Calculated properties

1. gaseous InC4H12Sb in the saturated vapor over solid In3(C2H6Sb)3(Me)6 (C2H6Sb has SMILES [CH3][Sb-][CH3]), molecular crystal, space group P21/c, 4 formula units per primitive cell: rev-vdW-DF2 (remark: this method missed its lab check on differences between like compounds; melting and decomposition are ignored; this method overstates metal-organics' vapor pressures, on average over tenfold; a very soft mode may overstate the entropy and pressure; this functional's sublimation energies depend on the pseudopotentials) mole fraction x at the 1 Torr vapor-pressure temperature 0.0038
2. cluster of 2 iron atoms on an octahedrally coordinated (1T) HfS2 monolayer, unreacted with the surface: rev-vdW-DF2 (remark: the same calculation in r2SCAN+rVV10 missed its lab check; rests on an intact structure that is metastable against reacting with the surface) total energy difference, heaped or upright configuration minus flat-lying configuration 1.15 eV
3. Mo(110)/wz-Al0.67Sc0.33N(0001)/Mo(110) heterostructure under short-circuit conditions, 8 cation planes thick, ordered alloy with zigzag chains of the rarer cation, bcc Mo strained to fit the film, abrupt single-domain model, polarized from bottom to top, with one N vacancy in the layer of cation plane 2 from the bottom, one per 83 Å², neutral cell: r²SCAN+rVV10 (remark: not checked against measurements) E_f(vacancy) (vs. N2 at 0 K, uncorrected) 4.44 eV, Bader electron transfer from the defect to the bottom electrode atoms 0.43, defect-to-top-electrode electron transfer (Bader, electrode atoms only) 0.00
4. C substituting for O, with H added, near the a-HfO2/a-InGaZnO4 interface, 3.1 Å into the amorphous InGaZnO4 from interface 1: HSE06 hybrid DFT (remark: one site in one model; the passivant doesn't stay bonded at the defect; its depth differs with its charge; this method missed its lab check) A_iso(C-13) at the site of maximum spin density, q = +6 493.4 MHz
5. aqueous Si-N bond rupture in the Si(OSiH3)3-NHSiH3 cluster model of Si oxynitride with H2PO4⁻ as the etching species, 3 further explicit waters, etchant at 1 mol/L, associative path: LC-ωPBE-D3(BJ)/SMD//B3LYP-D4 (remark: this method missed its lab check; ωB97M-V's Si-N barriers are far below those from measured etch rates) Gibbs free energy barrier at 25 °C (largest rise from the reactants or any preceding minimum) 56.3 kJ/mol, log10 of the Eyring rate constant per bond (s⁻¹) at 25 °C and 1 M etchant 2.9
6. non-crystalline In–Ga–Zn oxide with [In]:[Ga]:[Zn] = 3:1:1, O atom (bonded to 2 In and 1 Zn; 3.23 Å from the defect) at an O vacancy holding one H (charge +1; as H on metal; the missing O was bonded to 2 In and 1 Ga; nearest metals Ga at 1.8 Å, In at 2.1 Å, In at 2.6 Å, In at 3.2 Å and In at 3.7 Å): HSE06 on r²SCAN geometries (remark: such values missed their lab check; a learned potential made the glass; the sign means little, as η is near 1) C_Q(¹⁷O) 5.43 MHz
7. Mn-doped Σ3 (112)[1-10] symmetric tilt grain boundary of fcc Ir, substituting for Ir, 5.52 solute atoms per nm²: LDA + Landauer transport (remark: the same calculation in r2SCAN missed its lab check on pure metals' clean boundaries; what a magnetic solute adds depends strongly on the functional; may not be converged) Δγ_GB (specific resistance change from the clean GB) 0.143 fΩ m², resistance-area product 0.700 fΩ m², electron reflection coefficient R (mean) 58.5 %, areal Landauer conductance 0.8369 ×10¹⁵ S/m²
8. amorphous In-Ga-Zn oxide (In:Ga:Zn = 2:3:1), Ga atom (bonded to 4 O; 2.62 Å from the defect) at interstitial H (charge -1; as H on metal; nearest metals In at 2.0 Å, In at 2.0 Å, Ga at 2.6 Å, Zn at 3.2 Å and In at 3.3 Å): LAK on r²SCAN geometries (remark: such values missed their lab check; a learned potential made the glass; usually not the lowest form at this charge) ⁷¹Ga C_Q -16.7 MHz